First-principles data

triclinic Cu2Au10Ca (space group P-1, triclinic) / HSEsol / density of states N(E) averaged over approximately EF ± 0.4 eV 0.230 states/eV per atom
NiAs-type aluminum phosphide, Fe atom occupying an Al lattice site (Fe_Al), 1 in 18 / PBEsol+SOC / density of states N(E) averaged over approximately EF ± 0.4 eV 0.261 states/eV per atom / net spin magnetic moment per cell 1.347 Bohr magnetons / maximum atom-resolved spin moment 1.378 Bohr magnetons / maximum absolute local orbital moment 0.123 Bohr magnetons
rhombohedral CuLaO3, vanadium atom occupying a La lattice site, 1 in 8 / hybrid DFT (HSE06) / density of states N(E) averaged over approximately EF ± 0.4 eV 0.197 states/eV per atom
triclinic Cu4Mg4ScCa (space group P-1, triclinic) / DFT (r2SCAN) / density of states N(E) averaged over approximately EF ± 0.4 eV 0.529 states/eV per atom / highest Γ-point phonon frequency of the simulation cell 275.0 cm-1
trigonal ordered Sn0.25Si0.75 (space group P3m1, trigonal) / DFT (r2SCAN) / density of states N(E) averaged over approximately EF ± 0.4 eV 0.069 states/eV per atom
tetragonal Sn2Mg6Sr (space group P4/mmm, tetragonal) / DFT-PBEsol (remark: doubtful) / density of states N(E) averaged over approximately EF ± 0.4 eV 0.378 states/eV per atom
orthorhombic Al4CuAg3La2 (space group C222, orthorhombic), Sr atom occupying a La lattice site (Sr_La), 1 in 6 / HSEsol / density of states N(E) averaged over approximately EF ± 0.4 eV 0.461 states/eV per atom
ZrNi4Ga (space group F-43m), neutral Zr-on-Ni antisite, 24-atom cell / SCAN / density of states N(E) averaged over approximately EF ± 0.4 eV 0.672 states/eV per atom
cubic Ga12Mg (space group Im-3, cubic) / LAK / density of states N(E) averaged over approximately EF ± 0.4 eV 0.340 states/eV per atom
tetragonal Rh5NbSi (space group P4/mmm, tetragonal), neutral antisite Rh on the Si sublattice (Rh_Si), 28-atom cell / DFT-PBEsol / density of states N(E) averaged over approximately EF ± 0.4 eV 0.899 states/eV per atom
Co4NiCu2 (space group R3m), Ir substituting for Co (next to 6 Co, 3 Cu and 3 Ni), 25% Ir / EV93 / density of states N(E) averaged over approximately EF ± 0.4 eV 0.988 states/eV per atom / electron spin polarization in an energy window around EF -52.43 % / net spin magnetic moment per cell 6.176 Bohr magnetons / maximum atom-resolved spin moment 1.782 Bohr magnetons
tetragonal MnGe2 (space group I4/mcm, tetragonal), Ga atom occupying a Ge lattice site (Ga_Ge), 1 in 16 / DFT (r2SCAN) / density of states N(E) averaged over approximately EF ± 0.4 eV 0.419 states/eV per atom / electron spin polarization in an energy window around EF -21.17 % / net spin magnetic moment per cell 16.19 Bohr magnetons / maximum atom-resolved spin moment 2.329 Bohr magnetons